Compound & Symmetry & System & Functional & Atomic volume [Å^3/atom] \\
\hline
Fe$_{5}$Si & P$\bar{3}$m1 & - & r2SCAN meta-GGA & 11.5 \\
Bi$_{2}$Zn$_{3}$ & P4$_{2}$/nmc & spin-unpolarized & r2SCAN+rVV10 & 26.2 \\
CrSc$_{5}$Fe$_{3}$Cu$_{3}$O$_{15}$ & P31m & - & r2SCAN+U & 11.8 \\
SnGaMn$_{2}$ & P4/mmm & - & r2SCAN meta-GGA & 16.6 \\
Cu$_{2}$LaSi$_{2}$ & I4/mmm & - & r2SCAN meta-GGA & 17.0 \\
Nd$_{2}$Tb$_{4}$O$_{10}$ & C2/c & - & r2SCAN meta-GGA & 15.5 \\
LaBiPdS5 & P21/c & - & r2SCAN+rVV10 & 22.2 \\
Sb$_{2}$Se$_{2}$S & R$\bar{3}$m & - & r2SCAN+rVV10 & 26.2 \\
CuBS$_{2}$ & P$\bar{4}$m2 & - & r2SCAN meta-GGA & 14.1 \\
MgPdBi2 & P-3m1 & - & r2SCAN+rVV10 & 24.5 \\
TiLu$_{2}$O$_{5}$ & Pnma & - & r2SCAN+U & 12.3 \\
Hf$_{2}$NiO$_{6}$ & P$\bar{1}$ & - & r2SCAN+U & 11.0 \\